Simulation summary

Q: What does ωB97M-V//ωB97X-D3(BJ) give for gas-phase negative ion formation via e⁻ + SiF$_{3}$Cl → SiF$_{3}$ + Cl⁻ (remark: not checked against measurements)?
A: The thermodynamic threshold energy at 0 K is 1.52 eV.

Q: What does B2GP-PLYP-D3(BJ)//ωB97X-D3(BJ) give for the gas-phase dissociative ionization e⁻ + SnF4(SMe2) → SnF4 + Me2S⁺ + 2 e⁻ (remark: not checked against measurements)?
A: The thermodynamic threshold energy at 0 K is 9.55 eV.

Task: estimate the PBE0-D3(BJ)//ωB97X-D3(BJ) result for the gas-phase dissociative ionization e⁻ + Ta(NtBu)(NMe2) → Ta(NMe2) + NtBu⁺ (rearranged) + 2 e⁻ (remark: not checked against measurements).
Answer: thermodynamic threshold energy at 0 K 11.72 eV

Q: What does B2GP-PLYP-D3(BJ)//ωB97X-D3(BJ) give for the gas-phase ion-pair formation e⁻ + FeCpEt(CO) → FeCp(CO)⁺ + C2H5⁻ + e⁻ (remark: not checked against measurements; a ground state's spin is unsure)?
A: The thermodynamic threshold energy at 0 K is 9.77 eV.

Task: estimate the r2SCAN-D4//ωB97X-D3(BJ) result for the gas-phase dissociative ionization e⁻ + Nb(NtBu)(NEt2)2 → Nb(NEt2)2⁺ (rearranged) + NtBu + 2 e⁻ (remark: not checked against measurements).
Answer: thermodynamic threshold energy at 0 K 10.61 eV

Q: What does ωB97M-V//ωB97X-D3(BJ) give for the gas-phase dissociative ionization e⁻ + ScCl2(NCO) → ScCl(NCO) + Cl⁺ + 2 e⁻ (remark: not checked against measurements)?
A: The thermodynamic threshold energy at 0 K is 18.18 eV.

Q: What does ωB97M-V//ωB97X-D3(BJ) give for the gas-phase dissociative electron attachment e⁻ + iPrCpH → iPrCp + H⁻ (parent molecule: 1-isopropylcyclopentadiene) (remark: not checked against measurements)?
A: The thermodynamic threshold energy at 0 K is 2.63 eV.

Task: estimate the CCSD(T)//ωB97X-D3(BJ) result for gas-phase negative ion formation via e⁻ + AlH(AsH$_{3}$) → Al(AsH$_{3}$) + H⁻ (remark: not checked against measurements; the neutral has a lower form).
Answer: thermodynamic threshold energy at 0 K 2.31 eV

Task: estimate the PBE0-D3(BJ)//ωB97X-D3(BJ) result for the gas-phase dissociative electron attachment e⁻ + SnMe(OMe)2 → Sn(OMe)2⁻ + CH3 (remark: not checked against measurements).
Answer: thermodynamic threshold energy at 0 K 0.09 eV

Task: estimate the PBE0-D3(BJ)//ωB97X-D3(BJ) result for the gas-phase dissociative ionization e⁻ + SiMe3Br → SiMe2Br⁺ + CH3 + 2 e⁻ (remark: not checked against measurements).
Answer: thermodynamic threshold energy at 0 K 10.50 eV

Task: estimate the B2GP-PLYP-D3(BJ)//ωB97X-D3(BJ) result for gas-phase negative ion formation via e⁻ + GeFBr$_{3}$ → GeBr$_{3}$ + F⁻ (remark: not checked against measurements).
Answer: thermodynamic threshold energy at 0 K 1.57 eV

Q: What does PBE0-D3(BJ)//ωB97X-D3(BJ) give for gas-phase negative ion formation via e⁻ + GaHI$_{2}$ → GaI$_{2}$ + H⁻ (remark: not checked against measurements)?
A: The thermodynamic threshold energy at 0 K is 2.31 eV.

Task: estimate the CCSD(T)//ωB97X-D3(BJ) result for the gas-phase dissociative electron attachment e⁻ + CF3CF=CHF → CHFCFCF2⁻ + F (parent molecule: (Z)-1,2,3,3,3-pentafluoropropene) (remark: not checked against measurements).
Answer: thermodynamic threshold energy at 0 K 3.68 eV

Task: estimate the ωB97M-V//ωB97X-D3(BJ) result for the gas-phase dissociative ionization e⁻ + InMe2(dmp) → InMe(dmp) + CH3⁺ + 2 e⁻ (dmp: 3-dimethylaminopropyl) (remark: not checked against measurements).
Answer: thermodynamic threshold energy at 0 K 12.59 eV

Task: estimate the PBE0-D3(BJ)//ωB97X-D3(BJ) result for the gas-phase dissociative electron attachment e⁻ + TaCl4(NHMe) → TaCl4⁻ + NHMe (remark: not checked against measurements; a ground state's spin is unsure).
Answer: thermodynamic threshold energy at 0 K 1.58 eV

Q: What does CCSD(T)//ωB97X-D3(BJ) give for gas-phase formation of the bare Ru⁺ ion via e⁻ + Ru(C$_{6}$H$_{6}$) → Ru⁺ + C$_{6}$H$_{6}$ + 2e⁻ (remark: not checked against measurements; a large triples correction; an atom's spin-orbit lowering may be too small)?
A: The thermodynamic threshold energy at 0 K is 9.26 eV.

Task: estimate the ωB97M-V//ωB97X-D3(BJ) result for the gas-phase dissociative electron attachment e⁻ + CHFBrI → CHBrI⁻ + F (remark: not checked against measurements).
Answer: thermodynamic threshold energy at 0 K 2.76 eV

Task: estimate the ωB97M-V//ωB97X-D3(BJ) result for the gas-phase dissociative electron attachment e⁻ + InHEt → InH + C2H5⁻ (remark: not checked against measurements).
Answer: thermodynamic threshold energy at 0 K 1.17 eV

Q: What does ωB97M-V//ωB97X-D3(BJ) give for the gas-phase dissociative ionization e⁻ + Al(OAc)3 → Al(OAc)2 + OAc⁺ (rearranged) + 2 e⁻ (remark: not checked against measurements)?
A: The thermodynamic threshold energy at 0 K is 13.81 eV.

Q: What does r2SCAN-D4//ωB97X-D3(BJ) give for the gas-phase ion-pair formation e⁻ + Ti(OiPr) → Ti⁺ + OiPr⁻ + e⁻ (remark: not checked against measurements; a ground state's spin is unsure)?
A: The thermodynamic threshold energy at 0 K is 9.07 eV.

Q: What does CCSD(T)//ωB97X-D3(BJ) give for AlCl2(OH2)⁺ formation from gas-phase AlCl3(OH2) (e⁻ + AlCl3(OH2) → AlCl2(OH2)⁺ + Cl + 2e⁻) (remark: not checked against measurements)?
A: The thermodynamic threshold energy at 0 K is 11.53 eV.

Task: estimate the PBE0-D3(BJ)//ωB97X-D3(BJ) result for the gas-phase dissociative electron attachment e⁻ + SnH3(OiPr) → SnH3 + OiPr⁻ (remark: not checked against measurements).
Answer: thermodynamic threshold energy at 0 K 1.52 eV

Q: What does PBE0-D3(BJ)//ωB97X-D3(BJ) give for the gas-phase dissociative ionization e⁻ + GaMe2(NC4H8) → GaMe2 + NC4H8⁺ (rearranged) + 2 e⁻ (ligand: pyrrolidino) (remark: not checked against measurements)?
A: The thermodynamic threshold energy at 0 K is 8.50 eV.

Task: estimate the CCSD(T)//ωB97X-D3(BJ) result for the gas-phase dissociative ionization e⁻ + InH2(OEt) → InH(OEt)⁺ + H + 2 e⁻ (remark: not checked against measurements).
Answer: thermodynamic threshold energy at 0 K 9.75 eV